Calculated properties

| compound | system | functional | remark | result |
|---|---|---|---|---|
| Si dangling bond (backed by three C) with added NH2 near the interface of nitrided SiO2 on the polar faces of 4H-SiC | 0.7 Å into the 4H-SiC from interface 1, the Si face, (0001), of 4H-SiC against nitrided SiO2 | HSE06 | one site in one model; the passivant also bonds to other atoms; its rebonding leaves an atom further out short of a bond; its depth differs with its charge | net spin moment of the cell at charge +1 1 μ_B; largest atomic Hirshfeld spin population, on Si, charge state +1 0.38 μ_B |
| O interstitial near the amorphous SiO₂/amorphous InGaZnO₄ interface | 1.8 Å into the amorphous SiO2 from interface 1, bonded to 2 Si at charge +2, bonded to 2 Si at charge -2 | HSE06 | one site in one model | net spin moment of the cell at charge -2 0.00 μ_B; d_min of the O atom (bond to Si, q = -2) 1.589 Å; net atomic charge on the O atom from IAO population analysis, charge state -2 -0.93 e |